Relaxed structures from a DFT study of NbF5 adsorbed on Si-terminated NbSi2(10-12) precovered with 7.8 Cl per nm²

They can include metastable forms and reference structures, such as a clean host or a free molecule. Learned potentials proposed many of the starting structures, and made any amorphous part.

A slab (Cl12F5Nb28Si60), relaxed in rev-vdW-DF2 with the first 45 atoms held:
105
Lattice="14.3393 0 0 -4.658 10.7008 0 0 0 25" pbc="T T F"
Si 10.837 1.617 6
Si 6.56 2.243 6.037
Si -0.275 5.184 6
Si 9.787 5.81 6.037
Si 2.952 8.751 6
Si -1.325 9.377 6.037
Si 13.782 0.504 6.487
Si 2.67 4.071 6.487
Si 5.897 7.638 6.487
Nb 8.364 0.541 6.881
Si 4.105 1.081 6.863
Nb 11.592 4.108 6.881
Si 7.332 4.648 6.863
Nb 0.479 7.674 6.881
Si 10.559 8.215 6.863
Nb 0.284 2.986 7.313
Nb 3.511 6.553 7.313
Nb 6.738 10.12 7.313
Nb 1.702 0.082 7.744
Nb 4.929 3.648 7.744
Nb 8.156 7.215 7.744
Si 9.119 3.031 7.763
Si -1.993 6.598 7.763
Si 1.234 10.165 7.763
Si 12.238 1.901 8.138
Si 1.126 5.468 8.138
Si 4.353 9.035 8.138
Si 6.803 2.023 8.588
Si 2.526 2.649 8.626
Si 10.03 5.59 8.588
Si 5.753 6.216 8.626
Si -1.082 9.157 8.588
Si 8.981 9.783 8.626
Si 9.748 0.911 9.076
Si -1.364 4.478 9.076
Si 1.863 8.045 9.076
Nb 4.331 0.947 9.47
Si 0.071 1.487 9.451
Nb 7.558 4.514 9.47
Si 3.298 5.054 9.451
Nb 10.785 8.081 9.47
Si 6.525 8.621 9.451
Nb 10.589 3.393 9.901
Nb -0.523 6.96 9.901
Nb 2.704 10.526 9.901
Nb 12.004 0.491 10.282
Si 5.084 3.432 10.328
Nb 0.906 4.066 10.331
Nb 4.128 7.63 10.285
Si -2.813 10.594 10.341
Si 8.355 7.017 10.365
Si 8.203 2.302 10.692
Si 11.405 5.848 10.696
Si 0.331 9.42 10.7
Si 1.749 6.665 11.13
Si 4.955 10.199 11.12
Si 12.835 3.061 11.217
Si 5.948 5.974 11.19
Si 2.689 2.435 11.315
Si 9.183 9.543 11.251
Si 8.927 4.891 11.719
Si 5.702 1.323 11.754
Si -2.21 8.496 11.78
Nb 0.238 1.355 12.012
Nb 3.575 4.984 11.954
Si -0.767 5.386 12.044
Nb 6.717 8.526 11.994
Si 10.378 1.856 12.148
Si 2.569 8.993 12.133
Nb 3.359 0.174 12.432
Nb 6.604 3.765 12.406
Nb 9.769 7.299 12.638
Nb 7.964 0.791 12.773
Nb 11.16 4.441 12.842
Nb 0.159 7.908 12.82
Si 12.142 0.267 12.887
Si 4.416 7.502 12.871
Si 1.29 4.69 12.997
Si 7.344 6.316 13.13
Si 4.248 2.782 13.247
Si -3.667 9.999 13.295
Si -2.135 6.726 13.455
Si 1.003 10.24 13.504
Si 8.907 3.028 13.673
Si 5.194 9.934 13.74
Si 12.426 2.416 13.884
Si 2.333 6.762 13.902
Cl 0.773 2.808 14.143
Cl 6.494 5.128 14.733
Cl 9.916 5.707 14.754
Cl 9.527 8.861 14.773
Cl -2.135 10.663 14.883
Cl 6.758 0.413 15.129
Cl -1.047 7.493 15.126
Cl 4.059 2.818 15.336
Cl 9.119 2.811 15.752
Cl 5.503 9.461 15.764
Cl 2.68 6.439 15.937
Cl 12.57 1.704 15.96
F -0.689 4.618 16.045
F 0.711 2.892 17.402
F 11.592 4.234 17.574
Nb -0.936 3.749 17.714
F 12.923 2.358 18.87
F -0.37 5.06 18.884

A slab (Cl12F5Nb28Si60), relaxed in rev-vdW-DF2 with the first 45 atoms held:
105
Lattice="14.3393 0 0 -4.658 10.7008 0 0 0 25" pbc="T T F"
Si 10.837 1.617 6
Si 6.56 2.243 6.037
Si -0.275 5.184 6
Si 9.787 5.81 6.037
Si 2.952 8.751 6
Si -1.325 9.377 6.037
Si 13.782 0.504 6.487
Si 2.67 4.071 6.487
Si 5.897 7.638 6.487
Nb 8.364 0.541 6.881
Si 4.105 1.081 6.863
Nb 11.592 4.108 6.881
Si 7.332 4.648 6.863
Nb 0.479 7.674 6.881
Si 10.559 8.215 6.863
Nb 0.284 2.986 7.313
Nb 3.511 6.553 7.313
Nb 6.738 10.12 7.313
Nb 1.702 0.082 7.744
Nb 4.929 3.648 7.744
Nb 8.156 7.215 7.744
Si 9.119 3.031 7.763
Si -1.993 6.598 7.763
Si 1.234 10.165 7.763
Si 12.238 1.901 8.138
Si 1.126 5.468 8.138
Si 4.353 9.035 8.138
Si 6.803 2.023 8.588
Si 2.526 2.649 8.626
Si 10.03 5.59 8.588
Si 5.753 6.216 8.626
Si -1.082 9.157 8.588
Si 8.981 9.783 8.626
Si 9.748 0.911 9.076
Si -1.364 4.478 9.076
Si 1.863 8.045 9.076
Nb 4.331 0.947 9.47
Si 0.071 1.487 9.451
Nb 7.558 4.514 9.47
Si 3.298 5.054 9.451
Nb 10.785 8.081 9.47
Si 6.525 8.621 9.451
Nb 10.589 3.393 9.901
Nb -0.523 6.96 9.901
Nb 2.704 10.526 9.901
Nb 12.011 0.496 10.329
Si 5.099 3.422 10.332
Nb 0.891 4.059 10.275
Nb 4.12 7.628 10.276
Si -2.804 10.569 10.326
Si 8.317 7.023 10.363
Si 8.18 2.284 10.687
Si 11.433 5.861 10.717
Si 0.322 9.443 10.687
Si 12.852 3.1 11.145
Si 1.742 6.628 11.116
Si 2.732 2.405 11.2
Si 5.912 5.976 11.243
Si 4.97 10.213 11.192
Si 9.13 9.547 11.273
Si -2.155 8.455 11.728
Si 5.695 1.325 11.819
Si 8.963 4.886 11.753
Nb 0.339 1.419 11.958
Nb 3.484 4.903 11.981
Nb 6.701 8.506 12.017
Si 10.32 1.9 12.079
Si -0.664 5.428 12.121
Si 2.502 8.973 12.188
Nb 3.349 0.2 12.406
Nb 6.603 3.744 12.426
Nb 9.785 7.331 12.511
Nb 7.995 0.823 12.833
Nb 11.258 4.366 12.847
Nb 0.111 7.938 12.767
Si 1.153 3.921 12.865
Si 4.312 7.2 12.863
Si 12.378 1.054 12.954
Si 7.339 6.272 13.219
Si -3.658 9.892 13.182
Si 4.19 2.794 13.263
Si -2.188 6.7 13.5
Si 8.836 3.169 13.618
Si 1.926 6.28 13.727
Si 4.518 9.332 13.734
Si 0.979 10.23 13.671
Si -0.933 3.134 13.892
Cl 7.244 9.971 14.181
Cl 3.008 1.54 14.655
Cl 5.706 3.217 14.849
F 9.397 7.446 14.779
Cl 10.012 4.218 15.118
Cl -1.005 7.594 15.077
Cl 8.541 1.431 15.252
Cl 6.788 6.231 15.257
Cl -3.708 9.9 15.44
Cl 2.222 5.85 15.76
Cl 4.46 8.934 15.782
Cl 1.044 10.375 15.758
Cl -0.568 2.736 15.918
F 11.105 6.756 16.587
Nb 9.556 7.824 16.736
F 7.988 8.852 16.71
F 8.717 6.469 17.674
F 10.297 8.785 18.133

A slab (Cl12F5Nb28Si60), relaxed in rev-vdW-DF2 with the first 45 atoms held:
105
Lattice="14.3393 0 0 -4.658 10.7008 0 0 0 25" pbc="T T F"
Si 10.837 1.617 6
Si 6.56 2.243 6.037
Si -0.275 5.184 6
Si 9.787 5.81 6.037
Si 2.952 8.751 6
Si -1.325 9.377 6.037
Si 13.782 0.504 6.487
Si 2.67 4.071 6.487
Si 5.897 7.638 6.487
Nb 8.364 0.541 6.881
Si 4.105 1.081 6.863
Nb 11.592 4.108 6.881
Si 7.332 4.648 6.863
Nb 0.479 7.674 6.881
Si 10.559 8.215 6.863
Nb 0.284 2.986 7.313
Nb 3.511 6.553 7.313
Nb 6.738 10.12 7.313
Nb 1.702 0.082 7.744
Nb 4.929 3.648 7.744
Nb 8.156 7.215 7.744
Si 9.119 3.031 7.763
Si -1.993 6.598 7.763
Si 1.234 10.165 7.763
Si 12.238 1.901 8.138
Si 1.126 5.468 8.138
Si 4.353 9.035 8.138
Si 6.803 2.023 8.588
Si 2.526 2.649 8.626
Si 10.03 5.59 8.588
Si 5.753 6.216 8.626
Si -1.082 9.157 8.588
Si 8.981 9.783 8.626
Si 9.748 0.911 9.076
Si -1.364 4.478 9.076
Si 1.863 8.045 9.076
Nb 4.331 0.947 9.47
Si 0.071 1.487 9.451
Nb 7.558 4.514 9.47
Si 3.298 5.054 9.451
Nb 10.785 8.081 9.47
Si 6.525 8.621 9.451
Nb 10.589 3.393 9.901
Nb -0.523 6.96 9.901
Nb 2.704 10.526 9.901
Nb 12.004 0.492 10.283
Si 5.086 3.432 10.325
Nb 0.907 4.064 10.331
Nb 4.127 7.631 10.283
Si -2.814 10.596 10.34
Si 8.354 7.018 10.363
Si 8.203 2.301 10.691
Si 11.408 5.846 10.693
Si 0.332 9.419 10.702
Si 1.746 6.663 11.139
Si 4.954 10.2 11.12
Si 12.834 3.06 11.221
Si 5.947 5.977 11.189
Si 9.183 9.546 11.249
Si 2.691 2.434 11.311
Si 8.927 4.893 11.718
Si 5.702 1.323 11.755
Si -2.21 8.499 11.771
Nb 0.241 1.353 12.008
Nb 3.574 4.985 11.955
Nb 6.718 8.531 11.993
Si 10.376 1.852 12.148
Si -0.758 5.385 12.052
Si 2.566 9.001 12.126
Nb 3.36 0.175 12.431
Nb 6.605 3.768 12.401
Nb 9.766 7.303 12.63
Nb 7.964 0.793 12.774
Nb 11.159 4.439 12.838
Nb 0.152 7.915 12.83
Si 12.155 0.29 12.891
Si 4.414 7.513 12.869
Si 1.291 4.643 13.002
Si 7.344 6.319 13.127
Si 4.255 2.78 13.238
Si -3.667 10 13.291
Si -2.144 6.727 13.437
Si 1.004 10.241 13.511
Si 8.903 3.032 13.672
Si 5.218 9.96 13.74
Si 2.327 6.733 13.859
Si 12.364 2.422 13.974
Cl 0.765 2.796 14.153
Cl 6.494 5.135 14.731
Cl 9.92 5.714 14.751
Cl 9.527 8.864 14.768
Cl -2.139 10.679 14.881
Cl 6.771 0.405 15.131
Cl -1.109 7.525 15.112
Cl 4.105 2.794 15.323
Cl 9.08 2.836 15.761
Cl 5.517 9.475 15.763
Cl 2.927 6.397 15.927
Cl 12.529 1.826 15.979
F 0.167 4.99 16.139
F 2.011 3.719 17.448
F 0.412 7.069 17.713
Nb 1.046 5.297 17.787
F 2.472 5.886 18.843
F -0.156 4.631 19.015

A slab (Cl12F5Nb28Si60), relaxed in rev-vdW-DF2 with the first 45 atoms held:
105
Lattice="14.3393 0 0 -4.658 10.7008 0 0 0 25" pbc="T T F"
Si 10.837 1.617 6
Si 6.56 2.243 6.037
Si -0.275 5.184 6
Si 9.787 5.81 6.037
Si 2.952 8.751 6
Si -1.325 9.377 6.037
Si 13.782 0.504 6.487
Si 2.67 4.071 6.487
Si 5.897 7.638 6.487
Nb 8.364 0.541 6.881
Si 4.105 1.081 6.863
Nb 11.592 4.108 6.881
Si 7.332 4.648 6.863
Nb 0.479 7.674 6.881
Si 10.559 8.215 6.863
Nb 0.284 2.986 7.313
Nb 3.511 6.553 7.313
Nb 6.738 10.12 7.313
Nb 1.702 0.082 7.744
Nb 4.929 3.648 7.744
Nb 8.156 7.215 7.744
Si 9.119 3.031 7.763
Si -1.993 6.598 7.763
Si 1.234 10.165 7.763
Si 12.238 1.901 8.138
Si 1.126 5.468 8.138
Si 4.353 9.035 8.138
Si 6.803 2.023 8.588
Si 2.526 2.649 8.626
Si 10.03 5.59 8.588
Si 5.753 6.216 8.626
Si -1.082 9.157 8.588
Si 8.981 9.783 8.626
Si 9.748 0.911 9.076
Si -1.364 4.478 9.076
Si 1.863 8.045 9.076
Nb 4.331 0.947 9.47
Si 0.071 1.487 9.451
Nb 7.558 4.514 9.47
Si 3.298 5.054 9.451
Nb 10.785 8.081 9.47
Si 6.525 8.621 9.451
Nb 10.589 3.393 9.901
Nb -0.523 6.96 9.901
Nb 2.704 10.526 9.901
Nb 12 0.499 10.27
Si 5.085 3.434 10.318
Nb 0.903 4.07 10.334
Si 8.331 6.991 10.325
Nb 4.123 7.627 10.281
Si -2.807 10.6 10.339
Si 8.208 2.3 10.691
Si 11.405 5.861 10.694
Si 0.341 9.416 10.703
Si 1.742 6.661 11.146
Si 4.96 10.204 11.121
Si 12.854 3.087 11.202
Si 5.957 5.979 11.2
Si 9.164 9.564 11.23
Si 2.691 2.439 11.317
Si 5.712 1.328 11.752
Si 8.965 4.892 11.819
Si -2.171 8.5 11.755
Nb 0.236 1.36 12.023
Nb 3.579 4.99 11.953
Nb 6.714 8.51 11.984
Si -0.774 5.427 12.071
Si 2.562 9.002 12.123
Si 10.388 1.842 12.201
Nb 3.366 0.188 12.431
Nb 6.613 3.775 12.378
Nb 9.805 7.371 12.424
Si 12.179 0.121 12.848
Nb 7.977 0.797 12.783
Nb 0.149 7.919 12.843
Nb 11.222 4.421 12.909
Si 4.403 7.49 12.862
Si 1.29 4.642 12.999
Si 7.433 6.333 13.112
Si 4.271 2.794 13.242
Si -3.67 9.961 13.258
Si -2.241 6.755 13.497
Si 1.006 10.251 13.508
Si 8.883 3.052 13.703
Si 5.157 9.871 13.732
Si 12.448 2.236 13.776
Si 2.324 6.721 13.871
Cl 0.812 2.81 14.167
Cl 6.595 5.148 14.709
Cl 9.674 8.643 14.737
Cl 2.516 0.018 14.865
Cl 6.773 0.396 15.135
Cl -1.129 7.62 15.094
Cl 4.143 2.811 15.329
Cl 11.398 4.881 15.33
Cl 12.497 1.731 15.805
Cl 8.898 2.951 15.795
Cl 5.481 9.445 15.761
Cl 3.004 6.402 15.919
F 0.266 5.083 16.061
F 2.013 3.77 17.457
F 0.484 7.165 17.637
Nb 1.084 5.38 17.742
F 2.49 5.948 18.835
F -0.178 4.756 18.931

A slab (Cl12Nb27Si60), relaxed in rev-vdW-DF2 with the first 45 atoms held:
99
Lattice="14.3393 0 0 -4.658 10.7008 0 0 0 25" pbc="T T F"
Si 10.837 1.617 6
Si 6.56 2.243 6.037
Si -0.275 5.184 6
Si 9.787 5.81 6.037
Si 2.952 8.751 6
Si -1.325 9.377 6.037
Si 13.782 0.504 6.487
Si 2.67 4.071 6.487
Si 5.897 7.638 6.487
Nb 8.364 0.541 6.881
Si 4.105 1.081 6.863
Nb 11.592 4.108 6.881
Si 7.332 4.648 6.863
Nb 0.479 7.674 6.881
Si 10.559 8.215 6.863
Nb 0.284 2.986 7.313
Nb 3.511 6.553 7.313
Nb 6.738 10.12 7.313
Nb 1.702 0.082 7.744
Nb 4.929 3.648 7.744
Nb 8.156 7.215 7.744
Si 9.119 3.031 7.763
Si -1.993 6.598 7.763
Si 1.234 10.165 7.763
Si 12.238 1.901 8.138
Si 1.126 5.468 8.138
Si 4.353 9.035 8.138
Si 6.803 2.023 8.588
Si 2.526 2.649 8.626
Si 10.03 5.59 8.588
Si 5.753 6.216 8.626
Si -1.082 9.157 8.588
Si 8.981 9.783 8.626
Si 9.748 0.911 9.076
Si -1.364 4.478 9.076
Si 1.863 8.045 9.076
Nb 4.331 0.947 9.47
Si 0.071 1.487 9.451
Nb 7.558 4.514 9.47
Si 3.298 5.054 9.451
Nb 10.785 8.081 9.47
Si 6.525 8.621 9.451
Nb 10.589 3.393 9.901
Nb -0.523 6.96 9.901
Nb 2.704 10.526 9.901
Nb 12.004 0.491 10.28
Si 5.084 3.431 10.326
Nb 0.906 4.065 10.331
Nb 4.128 7.632 10.283
Si -2.814 10.597 10.343
Si 8.355 7.018 10.365
Si 8.201 2.301 10.693
Si 11.403 5.848 10.693
Si 0.331 9.419 10.703
Si 1.751 6.665 11.126
Si 4.954 10.2 11.119
Si 12.834 3.057 11.219
Si 5.949 5.976 11.186
Si 9.185 9.546 11.25
Si 2.688 2.435 11.318
Si 8.925 4.892 11.718
Si 5.7 1.321 11.755
Si -2.207 8.498 11.781
Nb 0.241 1.357 12.016
Nb 3.578 4.985 11.953
Si -0.769 5.38 12.032
Nb 6.719 8.531 11.993
Si 10.375 1.851 12.149
Si 2.572 8.991 12.132
Nb 3.359 0.172 12.435
Nb 6.601 3.768 12.404
Nb 9.77 7.301 12.637
Nb 7.962 0.79 12.773
Nb 11.156 4.436 12.835
Nb 0.163 7.895 12.823
Si 12.155 0.283 12.884
Si 4.425 7.505 12.867
Si 1.292 4.705 12.99
Si 7.343 6.32 13.126
Si 4.247 2.782 13.245
Si -3.671 9.999 13.295
Si -2.134 6.715 13.443
Si 1.002 10.233 13.502
Si 8.898 3.03 13.671
Si 5.214 9.956 13.736
Si 2.349 6.767 13.89
Si 12.368 2.417 13.954
Cl 0.748 2.852 14.171
Cl 6.487 5.137 14.73
Cl 9.916 5.705 14.752
Cl 9.519 8.86 14.771
Cl -2.126 10.633 14.892
Cl 6.758 0.405 15.129
Cl -1.024 7.404 15.143
Cl 4.063 2.813 15.338
Cl 9.069 2.833 15.763
Cl 5.516 9.472 15.761
Cl 2.699 6.455 15.93
Cl 12.515 1.812 15.96
